Simulation summary

DFT-r2SCAN run on LiCu3ZrS4 (P-43m, no. 215) finished: electron density of states mass = 2.1 m_e, effective density of conduction states at 300 K = 7.5e+19 per cm³, distance to the next conduction band = 0.21 eV, hole mass = 1.4 m_e, hole density of states mass = 5.1 m_e, effective density of valence states at 300 K = 2.8e+20 per cm³
r²SCAN+rVV10 run on C11H20N2O (P21, no. 4) finished: electron density of states mass = 2.0 m_e, effective density of conduction states at 300 K = 6.9e+19 per cm³, distance to the next conduction band = 0.32 eV, hole mass = 25 m_e, hole density of states mass = 17 m_e, effective density of valence states at 300 K = 1.8e+21 per cm³
r²SCAN+rVV10 run on CsCeTeS (P-6m2, no. 187) finished: electron density of states mass = 5.1 m_e, effective density of conduction states at 300 K = 2.8e+20 per cm³, distance to the next conduction band of its spin = 0.00 eV, hole density of states mass = 26 m_e, effective density of valence states at 300 K = 3.2e+21 per cm³, distance to the next valence band of its spin = 0.00 eV
DFT-r2SCAN run on WMoO6 (R3m, no. 160) finished: electron density of states mass = 3.5 m_e, effective density of conduction states at 300 K = 1.7e+20 per cm³, distance to the next conduction band = 0.00 eV, hole mass = 2.0 m_e, hole density of states mass = 4.3 m_e, effective density of valence states at 300 K = 2.2e+20 per cm³
r²SCAN+rVV10 run on Hg2MnTe3 (P3m1, no. 156) finished: electron density of states mass = 0.049 m_e, effective density of conduction states at 300 K = 2.7e+17 per cm³, distance to the next conduction band of its spin = 0.96 eV, hole mass = 0.52 m_e, hole density of states mass = 0.86 m_e, effective density of valence states at 300 K = 2e+19 per cm³
DFT-r2SCAN run on MgZnSnF6 (P312, no. 149) finished: electron density of states mass = 0.63 m_e, effective density of conduction states at 300 K = 1.2e+19 per cm³, distance to the next conduction band = 1.69 eV, hole mass = 1.3 m_e, hole density of states mass = 2.0 m_e, effective density of valence states at 300 K = 6.9e+19 per cm³
r²SCAN+U run on CeMn2SnO6 (R3, no. 146) finished: electron density of states mass = 44 m_e, effective density of conduction states at 300 K = 7.4e+21 per cm³, distance to the next conduction band of its spin = 0.10 eV, distance to the conduction bottom of the other spin = 0.03 eV, hole mass = 7.6 m_e, hole density of states mass = 8.6 m_e
r²SCAN+rVV10 run on CH4NaO7P2Sm (P21/c, no. 14) finished: electron density of states mass = 0.61 m_e, effective density of conduction states at 300 K = 1.2e+19 per cm³, distance to the next conduction band = 0.22 eV, hole mass = 8.6 m_e, hole density of states mass = 9.3 m_e, effective density of valence states at 300 K = 7.1e+20 per cm³
r²SCAN+rVV10 run on C18H14OS2 (P-1, no. 2) finished: electron density of states mass = 4.3 m_e, effective density of conduction states at 300 K = 2.3e+20 per cm³, distance to the next conduction band = 0.06 eV, hole mass = 4.5 m_e, hole density of states mass = 5.2 m_e, effective density of valence states at 300 K = 2.9e+20 per cm³
r²SCAN+rVV10 run on LaYSe3 (Pnma, no. 62) finished: electron density of states mass = 0.43 m_e, effective density of conduction states at 300 K = 7.1e+18 per cm³, distance to the next conduction band = 0.45 eV, hole mass = 0.85 m_e, hole density of states mass = 1.7 m_e, effective density of valence states at 300 K = 5.5e+19 per cm³
DFT-r2SCAN run on Na5HgF8 (I-4, no. 82) finished: electron density of states mass = 12 m_e, effective density of conduction states at 300 K = 1.1e+21 per cm³, distance to the next conduction band of its spin = 4.05 eV, hole density of states mass = 43 m_e, effective density of valence states at 300 K = 7e+21 per cm³, distance to the next valence band of its spin = 0.00 eV
r²SCAN+rVV10 run on Na2PuSn3Se6 (C2/m, no. 12) finished: electron density of states mass = 3.9 m_e, effective density of conduction states at 300 K = 1.9e+20 per cm³, distance to the next conduction band of its spin = 0.18 eV, hole mass = 0.87 m_e, hole density of states mass = 1.7 m_e, effective density of valence states at 300 K = 5.7e+19 per cm³
r²SCAN+rVV10 run on CsBaTmCl6 (P-31c, no. 163) finished: electron density of states mass = 0.52 m_e, effective density of conduction states at 300 K = 9.3e+18 per cm³, distance to the next conduction band = 0.29 eV, hole mass = 14 m_e, hole density of states mass = 20 m_e, effective density of valence states at 300 K = 2.3e+21 per cm³
r²SCAN+U run on Li3WF7 (R3m) finished: electron density of states mass = 1.5 m_e, effective density of conduction states at 300 K = 4.6e+19 per cm³, distance to the next conduction band of its spin = 1.94 eV, distance to the conduction bottom of the other spin = 0.80 eV, hole mass = 37 m_e, hole density of states mass = 21 m_e
r²SCAN+rVV10 run on Rb3I2Cl (P-3m1, no. 164) finished: electron density of states mass = 0.37 m_e, effective density of conduction states at 300 K = 5.7e+18 per cm³, distance to the next conduction band = 1.30 eV, hole mass = 3.2 m_e, hole density of states mass = 4.9 m_e, effective density of valence states at 300 K = 2.8e+20 per cm³
r²SCAN+rVV10 run on Rb2PaSb2S6 (C2/m) finished: electron density of states mass = 2.4 m_e, effective density of conduction states at 300 K = 9.4e+19 per cm³, distance to the next conduction band of its spin = 0.09 eV, distance to the conduction bottom of the other spin = 0.02 eV, hole density of states mass = 17 m_e, effective density of valence states at 300 K = 1.8e+21 per cm³
DFT-r2SCAN run on Ca3Cu2O4F2 (I4/mmm, no. 139) finished: electron density of states mass = 3.6 m_e, effective density of conduction states at 300 K = 1.7e+20 per cm³, distance to the next conduction band of its spin = 0.00 eV, hole mass = 0.50 m_e, hole density of states mass = 3.5 m_e, effective density of valence states at 300 K = 1.6e+20 per cm³
DFT-r2SCAN run on K4Eu2UGe4O16 (P-1, no. 2) finished: electron density of states mass = 14 m_e, effective density of conduction states at 300 K = 1.4e+21 per cm³, distance to the next conduction band of its spin = 0.00 eV, distance to the conduction bottom of the other spin = 1.24 eV, hole mass = 16 m_e, hole density of states mass = 7.1 m_e
DFT-r2SCAN run on BaTa6O16 (Amm2) finished: electron density of states mass = 1.5 m_e, effective density of conduction states at 300 K = 4.4e+19 per cm³, distance to the next conduction band = 0.03 eV, hole mass = 2.7 m_e, hole density of states mass = 3.6 m_e, effective density of valence states at 300 K = 1.7e+20 per cm³
DFT-r2SCAN run on Li4Ba2SrAs4 (Immm, no. 71) finished: electron density of states mass = 1.3 m_e, effective density of conduction states at 300 K = 3.9e+19 per cm³, distance to the next conduction band = 0.90 eV, hole mass = 0.41 m_e, hole density of states mass = 0.61 m_e, effective density of valence states at 300 K = 1.2e+19 per cm³
r²SCAN+U run on Ba6Mo3O14 (P3, no. 143) finished: electron density of states mass = 7.7 m_e, effective density of conduction states at 300 K = 5.3e+20 per cm³, distance to the next conduction band of its spin = 0.00 eV, hole density of states mass = 24 m_e, effective density of valence states at 300 K = 3e+21 per cm³, distance to the next valence band of its spin = 0.00 eV
r²SCAN+rVV10 run on Ba2ThCd2Sb4 (C2/m, no. 12) finished: electron density of states mass = 0.34 m_e, effective density of conduction states at 300 K = 5e+18 per cm³, distance to the next conduction band = 0.70 eV, hole mass = 0.38 m_e, hole density of states mass = 0.66 m_e, effective density of valence states at 300 K = 1.3e+19 per cm³
r²SCAN+rVV10 run on FrCuBr2 (P42/m, no. 84) finished: electron density of states mass = 0.42 m_e, effective density of conduction states at 300 K = 6.9e+18 per cm³, distance to the next conduction band = 1.67 eV, hole mass = 23 m_e, hole density of states mass = 19 m_e, effective density of valence states at 300 K = 2.1e+21 per cm³
DFT-r2SCAN run on BaTeF6 (C2/m) finished: electron density of states mass = 5.1 m_e, effective density of conduction states at 300 K = 2.9e+20 per cm³, distance to the next conduction band = 0.10 eV, hole mass = 1.4 m_e, hole density of states mass = 3.1 m_e, effective density of valence states at 300 K = 1.4e+20 per cm³